Computed values

We ran PBEsol on SnFe4Zr2C (P4/mmm) (same cell size and shape as Ti2Fe4SnC) (remark: doubtful) and found that its electronic density of states near the Fermi level (within about 0.2 eV) is 0.333 states/eV per atom.

When SnAgNa (P63/mmc) is calculated with RPBE, the electronic density of states near the Fermi level (within about 0.2 eV) is 0.391 states/eV per atom.

We ran PW91 on CuCrSeTe (P3m1) and found that its electronic density of states near the Fermi level (within about 0.2 eV) is 0.229 states/eV per atom, its Fermi-surface average of vF is 3.295 10⁵ m/s, its spin polarisation near the Fermi level is 66.93 % and its largest local spin magnetic moment μ_spin is 2.839 Bohr magnetons.

When ErGa3 (Pm-3m) (at 15 GPa) is calculated with r2SCAN, the electronic density of states near the Fermi level (within about 0.2 eV) is 1.806 states/eV per atom, the Fermi-surface average of vF is 1.573 10⁵ m/s, the spin polarisation near the Fermi level is -86.74 % and the largest local spin magnetic moment μ_spin is 2.689 Bohr magnetons.

We ran LAK on TiRu (Pm-3m) (at 3 GPa) and found that its electronic density of states near the Fermi level (within about 0.2 eV) is 0.207 states/eV per atom and its Fermi-surface average of vF is 6.884 10⁵ m/s.

We ran PBEsol on NiVF (R3m) (biaxially strained by -1.5% in the (0001) plane) and found that its electronic density of states near the Fermi level (within about 0.2 eV) is 0.863 states/eV per atom, its Fermi-surface average of vF is 2.907 10⁵ m/s, its ΔE vs. the undeformed cell is 4.807 meV/atom and its ⟨σ∥⟩ (tension positive) is -5.649 GPa.

When SnRh2Ir (I4/mmm) (uniaxial strain ε = +2.4% along [001]) is calculated with LDA, the electronic density of states near the Fermi level (within about 0.2 eV) is 1.210 states/eV per atom and the Fermi-surface average of vF is 2.190 10⁵ m/s.

We ran PW91 on CuGaInO4 (R3m) (uniaxial strain ε = -1% along [0001]) and found that its electronic density of states near the Fermi level (within about 0.2 eV) is 0.270 states/eV per atom, its spin polarisation near the Fermi level is -89.53 % and its largest local spin magnetic moment μ_spin is 0.604 Bohr magnetons.